First-principles data

HSE06@PBE predicts that an isolated sheet of ordered SnS1.5Se0.5 has a theoretical lowest direct bandgap of 1.941 eV.
DFT (PBE) gives ordered Ga1.5Al0.5Se3 in No. 8 (remark: doubtful) a hole effective mass (harmonic mean over directions) of 0.791 m0.
DFT (LDA) gives WSbBr in No. 187 a density of electronic states g(E) within roughly 0.2 eV on either side of the Fermi level of 0.808 states/eV per atom.
rSCAN gives Nb3Mo3Al2 in No. 155 (+2% biaxial strain in the (0001) plane) a density of electronic states g(E) within roughly 0.2 eV on either side of the Fermi level of 0.868 states/eV per atom.
PET-OMAD-S (machine-learned potential) predicts that SbTe4 in P4/mcc (on the lattice of NbTe4) (remark: without LO-TO splitting) has an ω_max(Γ) of 156 cm-1.
PET-OMAD-S+D3(BJ) (machine-learned potential) predicts that ordered SnS1.75Se0.25 in No. 6 has a minimum optical phonon frequency ω_min at the Γ point (imaginary modes negative) of 35.37 cm-1.
r²SCAN+rVV10 predicts that ScGeSbTe4 in No. 160 (-1% biaxial strain in the (0001) plane) has a theoretical VBM–CBM gap of 0.00 eV.
DFT (PBE) predicts that Fe2Co2Ni in No. 160 (-1.5% biaxial strain in the (0001) plane) has a density of electronic states g(E) within roughly 0.2 eV on either side of the Fermi level of 0.971 states/eV per atom, a degree of spin polarisation around EF of -46.25 %, a maximum site-projected spin moment of 2.496 μ_B, an E_strained − E_unstrained of 6.902 meV per atom and a half-trace of the in-plane stress tensor (compression negative) of -6.740 GPa.